At the r2SCAN + transition-state theory level, H interstitial in low-density amorphous InGaZnO4 (5.53 g/cm³) (168-atom supercell, sample 8) (remark: a learned potential made the glass; the activation energy is too high, to judge by measurements) shows a trap-limited defect diffusivity at 100 °C as log10(D in cm²/s), E_F at the CBM, trapping in charge state -1 of -17.8, a trap-limited defect diffusivity at 200 °C as log10(D in cm²/s), E_F at the CBM, trapping in charge state -1 of -14.3, a trap-limited defect diffusivity at 300 °C as log10(D in cm²/s), E_F at the CBM, trapping in charge state -1 of -12.0 and a trap-limited defect diffusivity at 400 °C as log10(D in cm²/s), E_F at the CBM, trapping in charge state -1 of -10.4. According to r2SCAN + transition-state theory, interstitial hydrogen in amorphous indium gallium zinc oxide (In:Ga:Zn = 2:1:2) (161-atom supercell, sample 2) (remark: a learned potential made the glass; the activation energy is too high, to judge by measurements) has a base-10 logarithm of the defect diffusivity in cm²/s at 100 °C in the +1 charge state of -19.4, a base-10 logarithm of the defect diffusivity in cm²/s at 200 °C in the +1 charge state of -15.4, a base-10 logarithm of the defect diffusivity in cm²/s at 300 °C in the +1 charge state of -12.9 and a base-10 logarithm of the defect diffusivity in cm²/s at 400 °C in the +1 charge state of -11.1. According to DD-PBE0 + transition-state theory with r2SCAN prefactors, V_O defect in amorphous In-Zn oxide, In/Zn = 1/1 (162-atom supercell, sample 4) (remark: a learned potential made the glass; not checked against measurements) has a trap-limited defect diffusivity at 200 °C as log10(D in cm²/s), E_F at the CBM, trapping in charge state 0 of -16.7 and a trap-limited defect diffusivity at 300 °C as log10(D in cm²/s), E_F at the CBM, trapping in charge state 0 of -14.1. According to HSE06 + transition-state theory with r2SCAN prefactors, H_i defect in amorphous In-Ti oxide, cation ratio In:Ti = 5:1 (average over samples) (remark: a learned potential made the glass; the activation energy is too high, to judge by measurements on In-Ga-Zn oxides) has a trap-limited defect diffusivity at 100 °C as log10(D in cm²/s), E_F at the CBM, trapping in charge state -1 of -18.4, a trap-limited defect diffusivity at 200 °C as log10(D in cm²/s), E_F at the CBM, trapping in charge state -1 of -14.8, a trap-limited defect diffusivity at 300 °C as log10(D in cm²/s), E_F at the CBM, trapping in charge state -1 of -12.4 and a trap-limited defect diffusivity at 400 °C as log10(D in cm²/s), E_F at the CBM, trapping in charge state -1 of -10.7. At the DD-PBE0 + transition-state theory with r2SCAN prefactors level, interstitial H in amorphous Ga-Zn oxide (Ga:Zn = 5:1) (174-atom sample no. 6) (remark: a learned potential made the glass; the activation energy is too high, to judge by measurements) shows a base-10 logarithm of the defect diffusivity in cm²/s at 100 °C in the +1 charge state of -25.1, a base-10 logarithm of the defect diffusivity in cm²/s at 200 °C in the +1 charge state of -20.0, a base-10 logarithm of the defect diffusivity in cm²/s at 300 °C in the +1 charge state of -16.6 and a base-10 logarithm of the defect diffusivity in cm²/s at 400 °C in the +1 charge state of -14.2. At the HSE06 (relaxed in HSE06) + transition-state theory with r2SCAN prefactors level, hydrogen interstitial (H_i) in amorphous SnO2 (156-atom supercell, sample 6) (remark: a learned potential made the glass; the activation energy is too high, to judge by measurements on In-Ga-Zn oxides) shows a base-10 logarithm of the defect diffusivity in cm²/s at 100 °C in the +1 charge state of -19.5, a base-10 logarithm of the defect diffusivity in cm²/s at 200 °C in the +1 charge state of -15.8, a base-10 logarithm of the defect diffusivity in cm²/s at 300 °C in the +1 charge state of -13.4 and a base-10 logarithm of the defect diffusivity in cm²/s at 400 °C in the +1 charge state of -11.7. At the DD-PBE0 + transition-state theory with r2SCAN prefactors level, interstitial H in amorphous In-Ga-Zn oxide (In:Ga:Zn = 5:1:6) (162-atom sample no. 7) (remark: a learned potential made the glass; the activation energy is too high, to judge by measurements) shows a trap-limited defect diffusivity at 200 °C as log10(D in cm²/s), E_F at the CBM, trapping in charge state -1 of -13.1. At the HISS + transition-state theory with r2SCAN prefactors level, H_i defect in amorphous In-Zn oxide, cation ratio In:Zn = 1:3 (153-atom supercell, sample 3) (remark: a learned potential made the glass; the activation energy is too high, to judge by measurements) shows a base-10 logarithm of the defect diffusivity in cm²/s at 100 °C in the +1 charge state of -21.4. At the HSE06 + transition-state theory with r2SCAN prefactors level, interstitial hydrogen in amorphous indium silicon zinc oxide (In:Si:Zn = 3:1:2) (145-atom supercell, sample 1) (remark: a learned potential made the glass; the activation energy is too high, to judge by measurements on In-Ga-Zn oxides) shows a base-10 logarithm of the defect diffusivity in cm²/s at 100 °C in the +1 charge state of -18.8, a base-10 logarithm of the defect diffusivity in cm²/s at 200 °C in the +1 charge state of -15.1, a base-10 logarithm of the defect diffusivity in cm²/s at 300 °C in the +1 charge state of -12.7 and a base-10 logarithm of the defect diffusivity in cm²/s at 400 °C in the +1 charge state of -11.1. According to HSE06 (relaxed in HSE06) + transition-state theory with r2SCAN prefactors, H_i defect in amorphous In-Si oxide, cation ratio In:Si = 14:1 (152-atom supercell, sample 1) (remark: a learned potential made the glass; the activation energy is too high, to judge by measurements on In-Ga-Zn oxides) has a base-10 logarithm of the defect diffusivity in cm²/s at 100 °C in the +1 charge state of -18.4, a base-10 logarithm of the defect diffusivity in cm²/s at 200 °C in the +1 charge state of -14.8, a base-10 logarithm of the defect diffusivity in cm²/s at 300 °C in the +1 charge state of -12.5 and a base-10 logarithm of the defect diffusivity in cm²/s at 400 °C in the +1 charge state of -10.9. According to HSE06 (relaxed in HSE06) + transition-state theory with r2SCAN prefactors, an O vacancy in amorphous Ga2O3 (180-atom sample no. 2) (remark: a learned potential made the glass; not checked against measurements) has a trap-limited defect diffusivity at 100 °C as log10(D in cm²/s), E_F at the CBM, trapping in charge state 0 of -34.7. According to r2SCAN + transition-state theory, interstitial H in amorphous In-W oxide (In:W = 14:1) (156-atom sample no. 5) (remark: a learned potential made the glass; the activation energy is too high, to judge by measurements on In-Ga-Zn oxides) has a base-10 logarithm of the defect diffusivity in cm²/s at 100 °C in the +1 charge state of -19.9, a base-10 logarithm of the defect diffusivity in cm²/s at 200 °C in the +1 charge state of -15.8, a base-10 logarithm of the defect diffusivity in cm²/s at 300 °C in the +1 charge state of -13.2 and a base-10 logarithm of the defect diffusivity in cm²/s at 400 °C in the +1 charge state of -11.4.